First-principles data

- titanium molybdenum silicide Ti3Mo2Si3 (space group Amm2): r²SCAN heat of formation -0.62 eV per atom
- BaAg4Al9 (space group I4/mcm): r²SCAN interband ε2 at 0.5 eV 131, interband ε2 at 0.75 eV 87, interband ε2 at 1 eV 59, interband ε2 at 1.25 eV 40, interband ε2 at 1.5 eV 32, interband ε2 at 2 eV 24
- radium bismuth iron oxide Ra2BiFeO6 (space group Fm-3m): r2SCAN+U energy separation to the next valence band of the same spin 0.38 eV
- rubidium sodium indium iodide RbNaInI3 (space group P2_1/m): r2SCAN+rVV10 average volume per atom 41.8 Å3/atom
- CoPt3O8 (space group R-3m): r2SCAN+rVV10 cohesive energy including spin-orbit coupling 4.42 eV per atom
- vanadium nickel germanide V2NiGe (space group P2_1/m): r²SCAN (remark: metallic, and in good metals electrons carry most of the heat) B/G 1.92, speed of longitudinal sound waves 6.04 km s⁻¹, speed of sound (transverse waves) 3.35 km s⁻¹, average sound speed v_avg 3.73 km s⁻¹, Debye temperature (ΘD) 476 K, minimum lattice thermal conductivity 1.3 W m-1 K-1
- RbCuCrTe2S (space group P21/m): HSE06 calculated band gap 0.00 eV
- BAsO3 (space group P-1): r2SCAN+rVV10 effective mass of holes at 12° to the ac-plane normal 1.4 m0, hole effective mass at 15° from the a* axis 1.6 m0, hole mass 12° off the c-axis 10 m0
- CsPH2Cl8 (space group P-1): r2SCAN + SOC hole-band spin splitting 0.00 meV, spin-splitting parameter α of the valence band 0.00 eV Å, energy separation of the spin-split conduction bands 0.00 meV, linear spin-splitting coefficient of the conduction band 0.00 eV Å
- Zr5NbFe4 (space group P4/mmm): r²SCAN resistivity–mean free path product along the worst axis 61.2 ×10⁻¹⁶ Ω m²
- lithium lead neptunium bromide Li2PbNpBr8 (space group P-1): r2SCAN+rVV10 average volume per atom 31.4 Å3/atom
- U3Si2C2 (space group I4/mmm): r²SCAN mean imaginary part of the interband dielectric function from 800 to 2500 nm 32
- barium nickel molybdenum oxide BaNiMo2O8 (space group R-3): r2SCAN+U bulk modulus B0 50 GPa
- Ti3TaIr2 intermetallic (space group P4/mmm): r²SCAN minimum titanium–iridium bond distance d_min 2.67 Å, minimum titanium–tantalum bond distance d_min 2.79 Å
- Sr2MgPt4Sn3 intermetallic (space group P-4m2): r²SCAN Sr 4d contribution to N(EF) in states per eV per Sr atom 0.48, Pt 5d contribution to N(EF) in states per eV per Pt atom 0.31, Sn 5s contribution to N(EF) in states per eV per Sn atom 0.053, Sn 5p contribution to N(EF) in states per eV per Sn atom 0.63
- CaLa8Co2 (space group C2/m): r²SCAN interband ε2 at 0.5 eV 75, interband ε2 at 0.75 eV 54, interband ε2 at 1 eV 42, interband ε2 at 1.25 eV 35, interband ε2 at 1.5 eV 29, interband ε2 at 2 eV 23
- cesium rubidium indium bromide Cs3Rb2InBr6 (space group C2/m): r2SCAN+rVV10 pressure coefficient of the band gap dE_g/dP -108 meV/GPa, calculated volumetric deformation potential of the energy gap 1.69 eV, calculated derivative of the smallest direct gap with respect to ln V 1.46 eV, incompressibility K 15.6 GPa
- CoNaAsCl6 (space group P312): r2SCAN+U conduction-band effective mass parallel to the ab plane 17 m0
- W2Co3Ir3 intermetallic (space group Pm): r²SCAN N(EF) including spin-orbit coupling 0.50 per eV per atom, cohesive energy including spin-orbit coupling 6.19 eV per atom
- lead mercury fluoride PbHg4F10 (space group I4/m): r²SCAN average QTAIM atomic volume of Pb 19.7 Å³, average QTAIM atomic volume of Hg 17.5 Å³, average QTAIM atomic volume of F 13.1 Å³
- cesium magnesium nickel bromide Cs2MgNiBr6 (space group R-3m): r2SCAN+U+rVV10 minimum nickel–bromine bond distance d_min 2.58 Å, minimum magnesium–bromine bond distance d_min 2.65 Å, minimum cesium–bromine bond distance d_min 3.75 Å
- lanthanum gold fluoride LaAu3F12 (space group R-3c): r²SCAN n-type DOS effective mass 16 m0, conduction band effective density of states Nc at 300 K 1.7e+21 cm^-3, spacing of the two lowest CBs 0.00 eV, hole mass 14 m0, hole density-of-states effective mass 14 m0, valence-band effective DOS at 300 K 1.3e+21 cm^-3
- AgSnH2F8 (space group P-1): r2SCAN+rVV10 n-type DOS effective mass 21 m0, conduction band effective density of states Nc at 300 K 2.4e+21 cm^-3, spacing of the two lowest conduction bands in the spin channel of the CBM 3.39 eV, hole mass 39 m0, effective mass of holes within the layers 30 m0, hole density-of-states effective mass 16 m0
- Ca3SbAs (space group Pmmn): HSE06 calculated band gap 1.24 eV